formula, system, method, remark, Al 2p3/2 BE shift from the substrate signal [eV]
bare α-Al2O3 (0001) substrate, "surface Al atom (bonded to 3 O, and to F of the adsorbate; 0.5 Å above the adsorbate-free surface's top heavy atom) beside reacted HF (split into F (on Al) and H (on O)), adsorbed at a surface density of 0.73 × 10¹⁴ per cm²", PBEsol ΔSCF on r2SCAN+rVV10 geometries, "its lab check passed, but had no case like this; other products may be lower", 0.00